DFT results

formula & case & method & remark & result \\
\hline
surface reaction SiHCl₃_ads → SiCl₃_ads + H_ads on single-crystal Rh(111) & - & harmonic transition-state theory on optB88-vdW//rev-vdW-DF2 & the same calculation in rev-vdW-DF2 missed its lab check on barriers; it probably has a faster way to split; no saddle, as the path falls straight to the products & decadic logarithm of the forward rate coefficient in s⁻¹ at 200 °C 10.9; decadic logarithm of the forward rate coefficient in s⁻¹ at 300 °C 11.1; decadic logarithm of the forward rate coefficient in s⁻¹ at 400 °C 11.3; log10 of the reverse rate constant in s⁻¹ at 300 °C, per site at unit coverages -2.6; log10 of the reaction probability per incident gas molecule at 300 °C -0.1 \\
elementary step RuCl₂(CO)₃* + H* → RuCl(CO)₃* + HCl* on Ru(0001) & - & harmonic transition-state theory on r2SCAN+rVV10//rev-vdW-DF2 & the same calculation in rev-vdW-DF2 missed its lab check on barriers; only an estimate, as no saddle converged & common logarithm of the rate constant of the forward reaction in s⁻¹ per site, at 200 °C and unit coverages -7.4; common logarithm of the rate constant of the forward reaction in s⁻¹ per site, at 300 °C and unit coverages -3.8; common logarithm of the rate constant of the forward reaction in s⁻¹ per site, at 400 °C and unit coverages -1.3; log10 of the reverse rate constant in s⁻¹ at 300 °C, per site at unit coverages 6.3 \\
acac* + N$_2$H$_4$* → Hacac* + NH$_2$NH* on Mo(321) & Hacac: acetylacetone (enol), acac: acetylacetonate & harmonic transition-state theory on r2SCAN+rVV10//rev-vdW-DF2 & the same calculation in rev-vdW-DF2 missed its lab check on barriers & common logarithm of the rate constant of the forward reaction in s⁻¹ per site, at 200 °C and unit coverages -0.3; common logarithm of the rate constant of the forward reaction in s⁻¹ per site, at 300 °C and unit coverages 2.0; common logarithm of the rate constant of the forward reaction in s⁻¹ per site, at 400 °C and unit coverages 3.6; log10 of the reverse rate constant in s⁻¹ at 300 °C, per site at unit coverages 3.1 \\
decomposition of surface-bound SiCl₂OCH(CH₃)₂ to surface-bound CH₃CH(CH₃)O and SiCl₂ on silicon-terminated C54-TiSi₂(111) & - & harmonic transition-state theory on optB88-vdW//rev-vdW-DF2 & the same calculation in rev-vdW-DF2 missed its lab check on barriers & decadic logarithm of the forward rate coefficient in s⁻¹ at 200 °C 6.1; decadic logarithm of the forward rate coefficient in s⁻¹ at 300 °C 7.4; decadic logarithm of the forward rate coefficient in s⁻¹ at 400 °C 8.3; log10 of the reverse rate constant in s⁻¹ at 300 °C, per site at unit coverages 10.9 \\